Calculations on a substitutional Ir impurity at the Be site in B3 beryllium selenide (1-in-27 replacement) with HISS yield a theoretical highest occupied to lowest unoccupied eigenvalue gap of 1.899 eV, a total spin magnetic moment of the cell of 3 μ_B and a maximum local spin moment of 1.687 μ_B.
Calculations on the (100) surface of Rh2Sb (Pnma) (11.4 Å film) with HSE06 yield a mean density of states in a window of roughly ±0.4 eV centred on EF of 0.558 states/eV per atom.
Calculations on ordered Ru₅Si₀.₅Ge₀.₅ (C2/m, monoclinic) with PBEsol yield an E_f of 0.0 eV per atom.
Calculations on the zinc(II) selenide (11-20) surface (R3m, rhombohedral) (6.0 Å slab) with PBEsol yield a theoretical electronic band gap of 2.2 eV. In experiments on bulk ZnSe (phase not stated), the band gap is 2.7 eV (300 K, direct; zincblende and wurtzite not distinguished).
Calculations on a substitutional Ca impurity at the Gd site in gadolinium tetraboride (P4/mbm, tetragonal) (1-in-8 replacement) with HSE06 yield a mean density of states in a window of roughly ±0.4 eV centred on EF of 0.105 states/eV per atom, a DOS spin polarization near EF of -7.02 %, a total spin magnetic moment of the cell of 49.44 μ_B and a maximum local spin moment of 7.048 μ_B.
With HSE06, we obtain for the (001) face of ferrous pseudobrookite (FeTi₂O₅) (5.0 Å slab) a magnetic moment of 0.5 Bohr magnetons per atom.
Calculations on a substitutional Li impurity at the Mg site in alpha-dimagnesium tricarbide (1-in-16 replacement) with r²SCAN+D3(BJ)-ATM (remark: doubtful: the moment doesn't fit the electron count, so bands are partly filled on this k-mesh) yield a total spin magnetic moment of the cell of 0.778 μ_B and a maximum local spin moment of 0.050 μ_B.
Calculations on a neutral H vacancy in AgHS (C2/m, monoclinic) (simulation box of 24 atoms) with r2SCAN yield an average nearest-neighbor outward relaxation at the defect site of 0.229 Å and a maximum host-atom displacement of 0.233 Å.
With PBEsol, we obtain for a substitutional Cd impurity at the Zn site in Sc₄AgZn (P4/mmm, tetragonal) (1-in-4 replacement) a mean density of states in a window of roughly ±0.4 eV centred on EF of 1.396 states/eV per atom.
With PBEsol, we obtain for W₂B₂C (Imm2, orthorhombic) an E_f of 0.2 eV per atom.
Calculations on the (010) surface of CaBiO2Cl (P21/m) (8.2 Å film) with r²SCAN+D4+SOC yield an E_vac − E_CBM of 2.6 eV.
Calculations on the Ti₆PtGe₂ (10-10) surface (P-62m, hexagonal) (6.2 Å slab) with GAM yield an E_vac − EF of 4.0 eV.